When the etch step (*Si)2GeCl2 + HCl(g) → (*Si)GeCl3 + *SiH (HCl breaking the Ge-Si back bond; once the site has reacted with 1 Cl2; Ge in place of the reacting Si atom) on Si(100)-(2×1), with one Cl on each dimer atom (1.18 nm² cell) is calculated with HSE06-D3(BJ)//r2SCAN+rVV10 with a ωB97M-V cluster correction (remark: not checked against measurements; includes the strain of a crowded layer), the initial-state adsorption energy E_ads (negative values indicate binding) is -0.25 eV and the energy change from the separated reactants to the product is -0.76 eV.

We ran RPBE//r2SCAN+rVV10 on the etch step (*O)HfF3 + HF(g) → *OH + HfF4(g) (HF breaking the last Hf-O back bond; once the site has reacted with 2 HF; Hf in place of the reacting Si atom; the site also has a dative bond to *OH) on α-cristobalite SiO2(101) with 4.9 single silanols per nm² (1.63 nm² cell) (remark: not checked against measurements; the reference surface relaxed to a lower form) and found that its binding energy of the reactant to the surface (negative if bound) is -0.44 eV, its overall reaction energy (isolated reactants to isolated products) is -0.18 eV, its overall reaction energy at the best site identified (reactants and products both separated) is -0.24 eV, its reaction energy from separated reactants to adsorbed products is -0.33 eV and its desorption energy of the gas-phase product is 0.14 eV.

When the reaction Si2H6(g) → Si2H5* + H* (dissociative adsorption) at the two atoms of one dimer (bare Si and bare Si) on bare Si(001)-2×1 surface with one Ga atom occupying the closest equivalent top-layer position that has no bond to the site (cell cross-section 2.36 nm² parallel to the surface) is calculated with RPBE//r2SCAN+rVV10 (remark: not checked against measurements), the binding energy before reaction (negative if bound) is 0.12 eV and the energy change on going from the separated reactants to the product is -1.63 eV.